Within r2SCAN+rVV10, Ga2CaI6 (R3, no. 146) is found to have an elastic stiffness C11 of 25.2 GPa, an elastic stiffness C12 of 6.6 GPa, an elastic stiffness C13 of 4.0 GPa, an elastic stiffness C33 of 18.6 GPa, an elastic stiffness C44 of 5.3 GPa and an elastic stiffness C14 of 0.0 GPa.

Zn4Au2Zr3 (C2/m, no. 12) was studied in DFT (r2SCAN), where its elastic stiffness C44 equals 51.2 GPa, its elastic stiffness C55 equals 53.6 GPa, its elastic stiffness C66 equals 65.2 GPa, its elastic stiffness C15 equals -26.7 GPa, its elastic stiffness C25 equals 1.3 GPa and its elastic stiffness C35 equals -19.2 GPa.

Within r2SCAN+rVV10, C11H13ClN2O (P-1, no. 2) is found to have an elastic stiffness C11 of 18.7 GPa, an elastic stiffness C12 of 9.7 GPa, an elastic stiffness C13 of 6.9 GPa, an elastic stiffness C22 of 33.4 GPa, an elastic stiffness C23 of 14.8 GPa and an elastic stiffness C33 of 28.6 GPa.

Within DFT (r2SCAN), Mg2Sc2C (R-3m, no. 166) is found to have an elastic stiffness C11 of 143 GPa, an elastic stiffness C12 of 37.5 GPa, an elastic stiffness C13 of 16.0 GPa, an elastic stiffness C33 of 117 GPa, an elastic stiffness C44 of 22.8 GPa and an elastic stiffness C14 of -15.4 GPa.